cleavage of bromine from surface-bound AlHBr, with AlH and Br both staying adsorbed, on Al3Ta(110) terminated by aluminum by rev-vdW-DF2 (remark: this method puts whole depositions too far uphill) -> reaction energy for separately adsorbed reactants and products 0.40 eV